Compound; Symmetry; Case; Functional; Result; experiment
Ca₂PF; Pnma; -; r²SCAN; "density 2.32 g/cm³; energy above competing phases 37 meV/atom; cohesive energy 4.50 eV/atom"; -
Si₂(CN₂)N₂; Aea2; -; PBE; volume 13.6 Å³ per atom; -
Ba₃Fe₂O₆; I4/mmm; -; the learned potential PET-OMATPES, at its own relaxed structure and not DFT's; "volume, as a learned potential alone relaxes it 15.63 Å³ per atom; formation energy, as a learned potential alone relaxes it -2.428 eV per atom; energy above rivals, as a learned potential alone relaxes it -50 meV per atom"; -
Gd₈Mg₅Ni₄; P2/m; -; r²SCAN; "density 6.24 g/cm³; cohesive energy 3.64 eV/atom; states at Fermi level 0.745 per eV per atom"; -
Ca₄La₃Au₃; P6₃mc; -; r²SCAN; formation energy -0.54 eV per atom; -
Al2TaO5F; Pmn21; -; r2SCAN+D4; "density 6.22 g/cm³; energy above competing phases 65 meV/atom"; -
RhSbO₄; I4₁md; -; r²SCAN; formation energy -1.30 eV per atom; -
molybdenum diarsenide; C2/m; -; PBE; "density 7.91 g/cm³; energy above competing phases -25 meV/atom; cohesive energy 4.33 eV/atom; states at Fermi level 0.37 per eV per atom"; -
K₂FeGaO₄; Pc; -; r2SCAN+U; volume 15.8 Å³ per atom; -
CsRbO; P4/nmm; -; r2SCAN+rVV10; formation energy -1.14 eV per atom; -
Na₂Ni(SO₄)F₂; C2/m; -; r²SCAN; "largest atomic moment 1.69 μB; magnetisation 0.00 T; lead of parallel spins over the best other order -9 meV per magnetic atom"; -
CsTcH8; R3m; -; r²SCAN; net magnetic moment 0.00 μB per atom; -
LaCuZn4Si2; P4/mmm; -; r²SCAN; volume 17.2 Å³ per atom; -
calcium dicarbide-II; C2/c; -; r²SCAN; net magnetic moment 0.00 μB per atom; -
ScNiPt₆; Fm-3m; -; r²SCAN; "density 17.55 g/cm³; cohesive energy 5.89 eV/atom; states at Fermi level 1.20 per eV per atom"; -
Mn₂Fe₃Co; P4/nmm; -; r²SCAN; net magnetic moment 0.00 μB per atom; -
LaAuGe; P-6m2; -; r²SCAN; "density 9.37 g/cm³; energy above competing phases 29 meV/atom; cohesive energy 4.69 eV/atom; states at Fermi level 0.61 per eV per atom"; -
scheelite-type YVO4; I41/a; -; HSE06; theoretical least direct gap 4.40 eV; YVO4 (I41/amd): optical gap = 4.0 eV (approximate absorption edge)
Cs₂PtXe; Fm-3m; -; r2SCAN+rVV10; "shear modulus 6 GPa; Young's modulus 16 GPa"; -
Li₂CoH₅; Cmcm; -; PBE; volume 6.5 Å³ per atom; -
Ti₅B₄N₃; P-3m1; -; PBE; volume 9.1 Å³ per atom; -
Fe3Pt; Pm-3n; transition: Curie; PBE force theorem; "Curie-Weiss temperature by the force theorem 1753 K; magnon bandwidth by the force theorem 503 meV; spin-wave stiffness by the force theorem 524 meV Å²"; -
K₂LiInAs₂; Ibam; -; HSEsol; "theoretical least direct gap 1.52 eV; density 3.67 g/cm³; energy above competing phases 18 meV/atom"; -
titanyl fluoride; P-6m2; -; r²SCAN; net magnetic moment 0.00 μB per atom; -